{"compound": "C54 TiSi2(001) / 4 atomic planes of hcp Ru(0001) / C54 TiSi2(001) junction", "system": "listed from the bottom up, matched at 1:3:1 surface cells, strained by up to 1.4%, close-packed rows parallel, with a the shortest axis and c the longest", "method": "r2SCAN", "remark": "an idealized interface", "interlayer spacing (between the lower TiSi2 and the Ru) [Å]": 2.06, "closest Si–Ru contact between the ruthenium layer and the TiSi2 below it [Å]": 2.36, "closest Ti–Ru contact between the ruthenium layer and the TiSi2 below it [Å]": 2.58}
{"compound": "hcp Ru(0001) / W-terminated W5Si3-type W5Si3(110) junction", "system": "written bottom/top, 16:3 surface unit cells matched, mismatch strain up to 0.9%, each crystal twisted by 9° from the previous one (close-packed rows)", "method": "r2SCAN", "remark": "an idealized interface; a lower structure may exist", "interface interlayer spacing, Ru below, W5Si3 above [Å]": 0.16, "minimum Ru–Si distance across the lower Ru/upper W5Si3 interface [Å]": 2.30, "minimum Ru–W distance across the lower Ru/upper W5Si3 interface [Å]": 2.59}
{"compound": "D022 Al3Nb(112) / 7 atomic planes of Ta-terminated rock-salt TaN(111) / D022 Al3Nb(112) junction", "system": "lowest layer named first, shared in-plane supercell holding 3:10:3 surface cells, peak strain 1.4%, angle between close-packed rows across the lower interface 28°, across the upper 28°, metal on both sides oriented alike", "method": "r2SCAN", "remark": "an idealized interface; a lower structure may exist", "interfacial separation between TaN and the underlying Al3Nb [Å]": 2.44, "minimum Al-N distance at the interface between the lower Al3Nb and the TaN [Å]": 3.52, "minimum Al-Ta distance at the interface between the lower Al3Nb and the TaN [Å]": 2.62, "minimum Nb-Ta distance at the interface between the lower Al3Nb and the TaN [Å]": 2.78}
{"compound": "fcc Rh(111) / 4 atomic planes of CsCl-type NiAl(110) / fcc Rh(111) junction", "system": "listed from the bottom up, matched at 13:7:13 surface cells, strained by up to 1%, close-packed rows parallel, the two leads twinned", "method": "r2SCAN", "remark": "an idealized interface", "interlayer spacing between the NiAl and the upper Rh [Å]": 2.13, "minimum Al-Rh distance at the interface between the NiAl and the upper Rh [Å]": 2.45, "minimum Ni-Rh distance at the interface between the NiAl and the upper Rh [Å]": 2.53}
{"compound": "bcc Mo(110) / 7 atomic planes of Ta-terminated WC-type TaN(0001) / bcc Mo(110) junction", "system": "listed bottom to top, 15:14:15 surface-cell match, strain ≤ 0.9%, close-packed rows parallel", "method": "r2SCAN", "remark": "an idealized interface", "interlayer spacing between the TaN and the upper Mo [Å]": 2.37, "minimum N-Mo distance at the interface between the TaN and the upper Mo [Å]": 3.87, "minimum Ta-Mo distance at the interface between the TaN and the upper Mo [Å]": 2.72}
{"compound": "fcc Cu(111)/TiN(111)/fcc Cu(111) junction with 7 atomic layers of N-terminated rock-salt TiN", "system": "films in order from the bottom, supercell of 13/9/13 surface cells, strained ≤ 1% to match, close-packed rows of each film at 14° then 14° to those of the film below, lower and upper leads as twin variants", "method": "r2SCAN", "remark": "an idealized interface", "interlayer spacing between the TiN and the upper Cu [Å]": 1.75, "minimum N-Cu distance at the interface between the TiN and the upper Cu [Å]": 1.91, "minimum Ti-Cu distance at the interface between the TiN and the upper Cu [Å]": 2.77}
{"compound": "C40 NbSi2(0001) / 7 atomic planes of Ta-terminated rock-salt TaN(111) / C40 NbSi2(0001) junction", "system": "layers named in order from the bottom, domain matching 3:7:3 in surface cells, strain within 0.6%, close-packed rows offset in azimuth by 17° then 17° relative to the preceding layer", "method": "r2SCAN", "remark": "an idealized interface", "interfacial separation between TaN and the underlying NbSi2 [Å]": 2.30, "minimum Si-N distance at the interface between the lower NbSi2 and the TaN [Å]": 3.56, "minimum Si-Ta distance at the interface between the lower NbSi2 and the TaN [Å]": 2.47, "minimum Nb-N distance at the interface between the lower NbSi2 and the TaN [Å]": 3.74, "minimum Nb-Ta distance at the interface between the lower NbSi2 and the TaN [Å]": 2.69}
{"compound": "hcp Ti(0001) / L12 Al3Sc(111) junction", "system": "layers bottom-up, 4:1 surface cells, max. strain 0.8%, close-packed directions parallel", "method": "r2SCAN", "remark": "an idealized interface", "interface interlayer spacing, Ti below, Al3Sc above [Å]": 2.36, "minimum Ti–Al distance across the lower Ti/upper Al3Sc interface [Å]": 2.80, "minimum Ti–Sc distance across the lower Ti/upper Al3Sc interface [Å]": 3.01}
{"compound": "the Si-terminated fluorite NiSi2(111) / 4 atomic planes of bcc Ta(110) / Si-terminated fluorite NiSi2(111) junction", "system": "listed from the bottom up, matched at 5:8:5 surface cells, strained by up to 1.2%, each crystal's close-packed rows turned from the last one's by 25° then 25°, the two leads aligned", "method": "r2SCAN", "remark": "an idealized interface", "interlayer spacing (between the lower NiSi2 and the Ta) [Å]": 2.08, "closest Si–Ta contact between the tantalum layer and the NiSi2 below it [Å]": 2.47, "closest Ni–Ta contact between the tantalum layer and the NiSi2 below it [Å]": 2.97}
{"compound": "Cu(111)/NiAl(110) interface (fcc/CsCl structure)", "system": "written bottom/top, 16:8 surface unit cells matched, mismatch strain up to 2.6%, each crystal twisted by 10° from the previous one (close-packed rows)", "method": "r2SCAN", "remark": "an idealized interface", "interface interlayer spacing, Cu below, NiAl above [Å]": 2.17, "minimum Cu–Al distance across the lower Cu/upper NiAl interface [Å]": 2.37, "minimum Cu–Ni distance across the lower Cu/upper NiAl interface [Å]": 2.36}
{"compound": "fcc Rh(111) capped by fcc Al(111)", "system": "bottom-up layer order, up to 2.6% applied strain, close-packed rows parallel", "method": "r2SCAN", "remark": "an idealized interface", "interface distance d_int between the bottom Rh and top Al slabs [Å]": 1.94, "minimum interatomic distance d_min between the lower Rh slab and the upper Al slab [Å]": 2.51}
{"compound": "Rh2Si-terminated MnP-type RhSi(101) / 4 atomic planes of hcp Ru(0001) / Rh2Si-terminated MnP-type RhSi(101) junction", "system": "listed from the bottom up, matched at 3:12:3 surface cells, strained by up to 2.8%, close-packed rows parallel, the two leads twinned", "method": "r2SCAN", "remark": "an idealized interface", "interlayer spacing (between the lower RhSi and the Ru) [Å]": 2.43, "closest Si–Ru contact between the ruthenium layer and the RhSi below it [Å]": 2.30, "closest Rh–Ru contact between the ruthenium layer and the RhSi below it [Å]": 2.63}
{"compound": "bcc W(110) / D022 Al3Nb(112) junction", "system": "layers bottom-up, 12:3 surface cells, max. strain 1%, close-packed directions parallel", "method": "r2SCAN", "remark": "an idealized interface", "interface interlayer spacing, W below, Al3Nb above [Å]": 2.28, "minimum W–Al distance across the lower W/upper Al3Nb interface [Å]": 2.63, "minimum W–Nb distance across the lower W/upper Al3Nb interface [Å]": 2.73}
{"compound": "CsCl-type RuAl(110) / 4 atomic planes of hcp Ru(0001) / CsCl-type RuAl(110) junction", "system": "listed bottom to top, 5:10:5 surface-cell match, strain ≤ 3.2%, close-packed rows parallel", "method": "r2SCAN", "remark": "an idealized interface", "interlayer spacing (between the lower RuAl and the Ru) [Å]": 2.23, "closest Al–Ru contact between the ruthenium layer and the RuAl below it [Å]": 2.63, "shortest Ru-Ru distance (between the lower RuAl and the Ru) [Å]": 2.55}
{"compound": "bcc Mo(110) / Y-terminated C15 Al2Y(111) junction", "system": "written bottom/top, 23:6 surface unit cells matched, mismatch strain up to 1.5%, each crystal twisted by 9° from the previous one (close-packed rows)", "method": "r2SCAN", "remark": "an idealized interface", "interface interlayer spacing, Mo below, Al2Y above [Å]": 2.33, "minimum Mo–Al distance across the lower Mo/upper Al2Y interface [Å]": 2.63, "minimum Mo–Y distance across the lower Mo/upper Al2Y interface [Å]": 2.57}
{"compound": "the L12 Al3Sc(111) / C11b WSi2(110) junction", "system": "listed from the bottom up, matched at 4:7 surface cells, strained by up to 2%, each crystal's close-packed rows turned from the last one's by 10°", "method": "r2SCAN", "remark": "an idealized interface", "interlayer spacing (between the lower Al3Sc and the upper WSi2) [Å]": 2.38, "distance of closest approach between Al atoms of Al3Sc and Si atoms of the WSi2 on top of it [Å]": 2.49, "distance of closest approach between Al atoms of Al3Sc and W atoms of the WSi2 on top of it [Å]": 2.63, "distance of closest approach between Sc atoms of Al3Sc and Si atoms of the WSi2 on top of it [Å]": 2.60, "distance of closest approach between Sc atoms of Al3Sc and W atoms of the WSi2 on top of it [Å]": 2.86}